1. orthorhombic PbSi5Sn2 (space group Cmm2, #35): DFT-r2SCAN DOS within ~0.2 eV of EF 0.044 states/eV per atom
2. BeHg2ZnTe4 (space group R3m), +2.4% biaxial strain in the (10-10) plane: MACE-MPA-0 (machine-learned potential) lowest q = 0 optical phonon frequency ν_opt (minus sign if imaginary) 21.50 cm-1
3. cubic Ag3Cu (space group Pm-3m, #221): RPA@r2SCAN heat of formation 0.05 eV atom⁻¹
4. tetragonal AgLiO4Sr2 (space group P4/mmm, #123), uniaxially strained by +3% along [001]: HSEsol (remark: without LO-TO splitting) highest Γ-point phonon frequency 629 cm-1
5. trigonal Ga8Se7Te (space group P3m1, #156), uniaxially strained by +1.5% along [11-20]: PET-MAD-S 1.6+D3(BJ) (machine-learned potential) strain energy Es 1.491 meV/atom, uniaxial stress (tension positive) 1.237 GPa
6. Ga4BP4Sb (space group R3m), at 9 GPa: DFT-r2SCAN lowest q = 0 optical phonon frequency ν_opt (minus sign if imaginary) 38.58 cm-1
7. CuAu-ordered InGaP2 (space group P-4m2): DFT-r2SCAN Γ-point frequency of the computational cell's topmost phonon branch 350.0 cm-1, formation energy referenced to the F-43m phases of InP and GaP 28.69 meV/atom
8. orthorhombic GaS (space group Fmm2, #42): r2SCAN+D3(BJ) lowest q = 0 optical phonon frequency ν_opt (minus sign if imaginary) 71.65 cm-1